Calculated properties

Crystal  Space group  Theory  Volume [Å³ per atom]
Pt₂Li₃Si  I4₁/amd  r²SCAN  13.0